At the rev-vdW-DF2 level, HCOOH adsorbed on Ir(111) precovered with 3.1 acac per nm² (1.61 nm² cell, acac: acetylacetonate) (remark: the layer rearranges into a lower form than its reference; the layer has a lower arrangement that the search missed; the search may have missed a lower arrangement of the layer) shows a d_max(O-C) within the adsorbate of 1.32 angstrom, a d(C–H) in the adsorbate of 1.11 angstrom and a d(O–H) in the adsorbate of 1.02 angstrom.